{"compound": "Zr-Li-Pd-Ag compound Zr8LiPdAg2", "space_group": "I4/mmm, tetragonal", "method": "HSE", "formation enthalpy [eV/atom]": -0.18}
{"compound": "M'-yttrium tantalate", "system": "strained +4.5% in shear between [010] and [100]", "method": "GGA-PBEsol", "remark": "without LO-TO splitting", "ω_max(Γ) [cm^-1]": 804, "measured": "unstrained YTaO4 (M' (modified monoclinic), P2/c): highest zone-centre phonon 818 cm⁻¹ (powder, Raman-active modes only, Raman spectroscopy)"}